O4 Sn1 Ti1 (space group Cmmm, No. 65) by HSE06 with spin-orbit coupling where it matters, at 300 K => density-of-states mass of the electrons in HSE06 0.68 mₑ
Th(NO$_3$)$_2$(OH)$_2$·2H$_2$O (space group C2/c, No. 15) by HSE06 with spin-orbit coupling where it matters, at 300 K => density-of-states mass of the electrons in HSE06 4.13 mₑ
Ba7 O24 Sr1 Ti8 (space group I4mm, No. 107) by HSE06 with spin-orbit coupling where it matters, at 300 K => density-of-states mass of the electrons in HSE06 1.17 mₑ
In6 O13 Ra4 (space group Iba2, No. 45) by HSE06 with spin-orbit coupling where it matters, at 300 K => density-of-states mass of the electrons in HSE06 0.25 mₑ